Simulation summary

Calculations on an O atom (neighbours Zn at 1.87 Å (which has 3 O), Zn at 2.00 Å (5 O), Zn at 2.01 Å (4 O), In at 2.26 Å (6 O); 3.16 Å from the defect) at an O vacancy (charge 0; the missing O was bonded to 1 In and 3 Zn; nearest metals Zn at 1.7 Å, Zn at 1.8 Å, In at 2.0 Å, Zn at 2.4 Å and In at 3.3 Å) in amorphous In-Zn oxide (In:Zn = 1:3) with LAK ΔSCF on r²SCAN geometries (remark: not checked against measurements; a learned potential made the glass) yield a core-level O 1s binding-energy shift (relative to its element's mean in the defect-free film) of 0.06 eV.
Calculations on N atoms randomly occupying interstitial sites in IrAl (Pm-3m, no. 221) (c = 2.8/100 per lattice site, initialized at the position found in a DFT site search, static ions, averaged over current directions) with PBEsol + Kubo-Greenwood (remark: not checked against measurements; over 15% unsure, as the sampled cells differ; the extrapolation to zero broadening is over 20% unsure; spin-orbit coupling, which is left out, would probably raise it; the interstitials may not be on their most stable site; another site could change it twofold or more; many interstitials left their starting site) yield a residual resistivity of 60.4 μΩ cm and a residual resistivity per defect concentration of 21 μΩ cm per % of sites.
Calculations on bulk SiGe (F-43m) in which 3.12% of the silicon sites are occupied by phosphorus (impurity density 7.3×10²⁰ cm⁻³) (ordered alloy, periodically repeated neutral dopants, lattice constants fixed at the undoped r2SCAN values, no SOC) with TASK on r²SCAN geometries (remark: the same calculation in HSE06 missed its lab check) yield a computed change in the band gap (undoped host with as many electrons in jellium) of -0.025 eV, an optical effective mass (undoped host with as many electrons in jellium) of 0.352 m_e and a unscreened plasma energy (undoped host with as many electrons in jellium) of 1.69 eV.
With transition-state theory on rev-vdW-DF2//r²SCAN+rVV10, we obtain for the reaction MeSH → CH3S* + H* (MeSH = methanethiol) on pristine Mo(110) (1.12 nm² slab cell, gas phase at 10 Pa) (remark: this method missed its lab check on sticking probabilities; an upper limit; no saddle was found) a log10 of the reaction probability per collision (250 °C) of 0.0.
With rev-vdW-DF2 on r²SCAN+rVV10 geometries, we obtain for one Zn atom on free-standing monolayer GaSe with one Se vacancy in the upper face (remark: not checked against measurements; a lower state that displaces an atom of the sheet isn't counted) a barrier to pass through the sheet from its deepest site of 1.40 eV.
With r²SCAN+rVV10//rev-vdW-DF2, we obtain for the surface reaction AlHI2_ads → AlI2_ads + H_ads on single-crystal Cu(111) (remark: this method puts whole depositions too far uphill) a reaction energy (each species adsorbed separately) of 0.13 eV.
With RPBE on rescaled r²SCAN geometries, we obtain for a free-standing 0.66 nm thick (100) film of CoSi (P213) (12 atomic layers, both faces Co/Si-terminated and cut 0.87 Å above the next Co/Si layer, with 5.2 O atoms/nm² adsorbed in an ordered layer on the top face) a density of states at the Fermi level (per atom of the conductor) of 0.362 states/(eV atom).
Calculations on diffusion of the interstitial H along the Σ3 (111)[1-10] symmetric tilt grain boundary in CsCl-type RhAl with RPBE (remark: not checked against measurements) yield a segregation energy from the same defect in bulk RhAl (negative if bound) of -0.84 eV.
Calculations on B on Sn's site in rutile SnO2 (P42/mnm) with r²SCAN with HSE06 band edges (remark: the host's gap may be too narrow; the carriers probably lie mostly on the host's atoms; this method missed its lab check) yield a transition level above valence band (+3/+2) of 0.42 eV and a transition level below conduction band (+3/+2) of 2.44 eV.
Calculations on Hf substituting for Re at the I2 intrinsic stacking fault on (0001) in rhenium (Re) (P6_3/mmc, no. 194) with DFT-r2SCAN (remark: this method missed its lab check) yield a change in the fault energy per 1% of sites (estimated for a dilute random solution) of -51.0 mJ/m².
Calculations on the As_Si defect in low quartz (silica) (charge 0, spin 1/2, about C2 symmetry, nucleus: Si with 4 O at 1.61 to 1.63 Å, 3.13 Å from the atom with the most spin, mean of 2 alike) with PBEsol on HSE06 geometries (remark: this charge is never the stable one) yield a net spin on the atom (in its Voronoi cell) of 0.002 electrons.
With r²SCAN + SOC, we obtain for NbNiP2 (Pnma, no. 62) (DFT-r2SCAN optimised structure, b_0 < a_0 < c_0) a mean Fermi velocity of 3.91 ×10⁵ m/s.
With PBEsol on HSE06 geometries, we obtain for Pd on Si's site in diamond cubic Si (Fd-3m) (charge -1, spin 1/2, about C1 symmetry, nucleus: Si with 3 Si at 2.34 to 2.37 Å and 1 Pd at 2.35 Å, 2.35 Å from the atom with the most spin) (remark: not the lowest state that a search found; the ground state is unsure) a net spin on the atom (in its Voronoi cell) of 0.118 electrons.
Calculations on Y-substituted Pbca Hf0.5Zr0.5O2 (antipolar orthorhombic), Y/(all cations) = 6.25%, compensating O vacancy site fraction = 1.56% (in-plane lattice fixed to the polar phase's (001) plane at 0% biaxial strain, most stable orientation of this phase, one Hf15Zr15Y2O63 special quasirandom structure) with DFT-r2SCAN (remark: not checked against measurements) yield an energy relative to the polar Pca21 film of -7.4 meV per formula unit.
Calculations on the gas-phase dissociative ionization e⁻ + V(O)Me → VMe + O⁺ + 2 e⁻ with CCSD(T)//ωB97X-D3(BJ) (remark: not checked against measurements; some of this molecule's thresholds have a large triples correction) yield a thermochemical threshold energy at 0 K of 20.23 eV.
With r²SCAN+rVV10, we obtain for the coincidence interface of RuAl(110) with Al-terminated α-Al2O3(0001) (8:5 heterointerface supercell, azimuthal angle 0°, misfit strain of 2.3% and 0.3% accommodated in Al2O3) (remark: not checked against measurements; an idealized interface; a lower structure may exist; the conductor's atoms have changed the termination; the interface was relaxed in a higher electronic state) a work of cleaving inside the RuAl, leaving its interfacial layer attached of 4.81 J/m².
With r²SCAN+rVV10//rev-vdW-DF2, we obtain for SiClF adsorbed on Si-terminated tetragonal MoSi2(112) (remark: the same calculation in rev-vdW-DF2 missed its lab check) a formation energy (against HF(g), SiH4(g), HCl(g) and H2(g)) of -2.74 eV.
Calculations on an O atom (bonded to 3 In and 1 Zn; 3.33 Å from the defect) at an O vacancy (charge 0; the missing O was bonded to 1 In, 1 Ga and 1 Zn; nearest metals Zn at 1.5 Å, Ga at 1.7 Å, In at 2.7 Å, Zn at 3.2 Å and Zn at 3.4 Å) in amorphous 5:1:6 indium-gallium-zinc oxide with HSE06 on r²SCAN geometries (remark: such values missed their lab check; a learned potential made the glass; it may ionize in a larger cell) yield a quadrupole coupling C_Q of ¹⁷O of 2.10 MHz.
Calculations on CCHCH2CCCH2CH2CO adsorbed on Ir(211) with rev-vdW-DF2 yield a shortest bond from adsorbate C to surface Ir of 1.97 Å, a shortest bond from adsorbate O to surface Ir of 2.16 Å, a longest C-C bond length within the adsorbate of 1.55 Å and a C-O bond length within the adsorbate of 1.26 Å.
Calculations on an isolated neutral Na–V atom pair (lowest state identified, atoms colliding head-on, vs. initial relative kinetic energy) with scalar-relativistic ωB97M-V (remark: not checked against measurements) yield a distance of closest approach (at 1 eV) of 1.961 Å, a distance of closest approach (at 3 eV) of 1.720 Å, a distance of closest approach (at 10 eV) of 1.403 Å, a distance of closest approach (at 30 eV) of 1.149 Å, a distance of closest approach (at 100 eV) of 0.861 Å and a distance of closest approach (at 300 eV) of 0.606 Å.
Calculations on the reaction H2O(g) → OH* + H* (dissociative adsorption; OH goes to the Ga atom and H to the N atom) at two bonded surface atoms (bare Ga and bare N) on clean GaN(11-20) surface (in-plane supercell area 1.14 nm²) with ωB97M-V//r²SCAN+rVV10 (remark: r2SCAN+rVV10 missed its lab check on barriers) yield an activation barrier (from the adsorbed state) of 1.18 eV, a transition-state energy (relative to the separated reactants) of -0.34 eV and a reverse barrier of 1.35 eV.
With PBEsol + Boltzmann transport with a constant mean free path, we obtain for MoNi3 (Pmmn, no. 59) (DFT-r2SCAN optimised structure, a_0 < c_0 < b_0) (remark: the same calculation in r2SCAN missed its lab check; so anisotropic that a polycrystal's value can lie far from the mean) an apparent carrier density from the size of the mean Hall coefficient at 295 K of 8.25 ×10²² cm⁻³ and a Hall mobility at 295 K per nm of mean free path of 0.736 cm²/(V s).
Calculations on the single Shockley stacking fault (1SSF) (3,1) on the (0001) plane of silicon carbide (SiC) (P6_3mc, no. 186) (4H polytype, Zhdanov notation read towards the Si face, 2% biaxial tensile strain in-plane, fault spacing 50 Å) with TASK on r²SCAN geometries (remark: not checked against measurements; a shift away from the gap comes only from the repetition) yield a computed band gap narrowing of 0.304 eV, a valence band edge relative to the perfect crystal's of -0.007 eV and a conduction band edge relative to the perfect crystal's of -0.312 eV.
Calculations on the reaction O-H* + Hf(MeCp)2Me(OMe) → O-Hf(MeCp)2(OMe)* + CH4 (Hf(MeCp)2Me(OMe) = methoxo(methyl)bis(methylcyclopentadienyl)hafnium) at a full inhibitor layer of acetylacetone (enol) (bound by Hacac + OH* → C5H7O2* + H2O; 3.3 per nm²), less one molecule per cell, on amorphous HfO2 with 6.7 OH per nm² (1.19 nm² cell) with ωB97M-V//r²SCAN+rVV10 (remark: not checked against measurements; one patch of a glass that a learned potential made) yield a reaction energy (from the separated reactants to the adsorbed products) of -1.04 eV.